(101) α-cristobalite SiO2 bearing 4.9 NH2 groups per nm², etch step (*O)3Si(NH2) + H2O(g) → (*O)2Si(NH2)(OH) + *OH (H2O breaking the Si-O back bond), computational cell spanning 1.63 nm² in the surface plane
functional: r2SCAN+rVV10
remark: the surface is metastable, as it has a lower form
ZPE(TS) − ZPE(adsorbed reactant): -0.09 eV
ΔZPE (separated reactants → TS): 0.00 eV
ZPE correction to the reactant adsorption energy: 0.08 eV
zero-point vibrational energy (ZPVE) contribution to the reaction energy from isolated reactants to product: 0.10 eV